Computed values

gas-phase reaction WF6 → WF5 + F | ωB97M-V//PBE0-D3(BJ) (remark: may be wrong, to judge by measurements) | DH_298 (bond dissociation enthalpy): 477.9 kJ mol⁻¹ | ΔrG (298 K, 1 bar): 425 kJ mol⁻¹ | ΔrG (500 K, 1 bar): 389 kJ mol⁻¹ | ΔrG (700 K, 1 bar): 354 kJ mol⁻¹
a 2-atom Pd cluster on Ru(0001), with a full layer of H in fcc hollows, lowest form found, including any reaction with the surface | r²SCAN+rVV10 (remark: this method missed its lab check; it reacts with the surface, and a lower structure may well be missing; this method wrongly makes the bulk metal magnetic) | energy per atom relative to the bulk metal: 0.69 eV